Computed values

- Ni3Pt12Cu in P4/mmm: r2SCAN log-log slope of magnetic moment versus volume 0.93, bulk modulus B 250 GPa
- Co3MnN4 in I-42m: r2SCAN log-log slope of magnetic moment versus volume 2.99, bulk modulus B 159 GPa
- TaFe5Pt6 in Cmmm: r2SCAN log-log slope of magnetic moment versus volume 0.50, bulk modulus B 224 GPa
- rhombohedral Mn4 Se8 Sn1 in R-3m, No. 166: r2SCAN log-log slope of magnetic moment versus volume 0.34, bulk modulus B 32.2 GPa
- MnNiIrGa in I-4m2: r2SCAN log-log slope of magnetic moment versus volume 0.61, bulk modulus B 198 GPa
- La2Mn2Si2C in C2/m: r2SCAN log-log slope of magnetic moment versus volume 0.98, bulk modulus B 71.5 GPa
- Rh2MnAl in Fm-3m: r2SCAN log-log slope of magnetic moment versus volume 0.41, bulk modulus B 197 GPa
- tetragonal Cu2 Fe1 Pt5 in I4/mmm, No. 139: r2SCAN log-log slope of magnetic moment versus volume 0.21, bulk modulus B 230 GPa
- rhombohedral Pd1 Pt2 Rh4 in R-3m, No. 166: r2SCAN log-log slope of magnetic moment versus volume 20.2, bulk modulus B 242 GPa
- Ta6V5Ru in Immm: r2SCAN log-log slope of magnetic moment versus volume 5.56, bulk modulus B 185 GPa
- trigonal Cr1 Nb2 O9 Sr3 in P-3m1, No. 164: r2SCAN+U log-log slope of magnetic moment versus volume 0.53, bulk modulus B 181 GPa
- triclinic Fe1 Ir1 O5 in P-1, No. 2: r2SCAN+U log-log slope of magnetic moment versus volume 0.18, bulk modulus B 91.7 GPa